PET-OMat-S (machine-learned potential) gives Cu1 Nb4 Te8 [F-43m, no. 216] (remark: without LO-TO splitting) a top optical phonon of 231 cm⁻¹. MACE-MPA-0 (machine-learned potential) predicts that Cu1 Fe1 Pd3 [Cmcm, no. 63] (remark: without LO-TO splitting) has a top optical phonon of 219 cm⁻¹.